| compound | space group | system | functional | result | experiment |
|---|---|---|---|---|---|
| GeSi7 | P-43m, no. 215 | - | r2SCAN, for one domain at 0 K | size of the longitudinal piezoelectric coefficient d along c 0.0 pC/N | - |
| La2Ti2O7 | C2/m | - | r2SCAN | density 4.44 g/cm³; energy above competing phases 88 meV/atom; cohesive energy 6.93 eV/atom | La2Ti2O7 (monoclinic layered perovskite, P21): density 5.78 g/cm³ (theoretical density from unit cell) |
| BaLa2ZnS5 | I4/mcm, no. 140 | - | r2SCAN | lattice thermal conductivity along a at 300 K by the Boltzmann equation in r2SCAN 1.38 W/(m K); lattice thermal conductivity along b at 300 K by the Boltzmann equation in r2SCAN 1.38 W/(m K); lattice thermal conductivity along c at 300 K by the Boltzmann equation in r2SCAN 1.40 W/(m K); free path beyond which half of the heat is carried at 300 K by the Boltzmann equation in r2SCAN 17.4 nm; mean lattice thermal conductivity with one isotope of each element at 300 K by the Boltzmann equation in r2SCAN 1.39 W/(m K); share of the heat-carrying phonons' scattering that is by four-phonon collisions at 300 K by the Boltzmann equation in r2SCAN 8.8 % | - |
| Ba3Ga3Si | Imm2, no. 44 | - | r2SCAN | spin polarisation of the current, negative for the minority spin 13 %; lowest plasma frequency of any direction 0.91 eV; highest plasma frequency of any direction 1.89 eV; resistivity times mean free path 53.7 10⁻¹⁶ Ω m²; resistivity times mean free path, along the best axis 37.1 10⁻¹⁶ Ω m²; resistivity times mean free path, along the worst axis 159.6 10⁻¹⁶ Ω m² | - |
| SmBS3 | Pna2_1, no. 33 | - | r2SCAN | lattice thermal conductivity in its best direction at 300 K by the Boltzmann equation in r2SCAN 2.09 W/(m K) | - |
| MgNiP4O12 | C2/c, no. 15 | - | r2SCAN+U | formation energy -2.5 eV/atom | - |
| CaW2Al4 | I4/mmm, no. 139 | (211) slab | r2SCAN | surface energy 1.9 J/m2 | - |
| MgAl2O4 spinel | Fd-3m | (100) surface | r2SCAN | ionization potential 6.5 eV | - |
| Bi6RuO12 | R-3, no. 148 | - | r2SCAN | volume 15 Å³/atom | - |
| Co3PtO6 | P2/m | - | r2SCAN | shear modulus 101 GPa; Young's modulus 263 GPa | - |
| Fe14CoAl | Cmmm, no. 65 | (011) slab | r2SCAN | surface energy 2.5 J/m2 | - |
| ilmenite sodium antimonate | R-3, no. 148 | - | r2SCAN | formation energy -1.8 eV/atom | - |